[rev-vdW-DF2] the reaction MoI4* → MoI3* + I* on Si-terminated Mo3Si(110) precovered with 7.4 CH3 per nm², 1.35 nm² cell (remark: this method missed its lab check on clean surfaces' barriers; the layer has a lower arrangement that the search missed; the layer rearranges into a higher form than its reference, and a lower one may exist; only an estimate, as no saddle converged; it binds differently on the clean surface): E_TS(covered) − E_TS(clean), both relative to the gas phase = 3.87 eV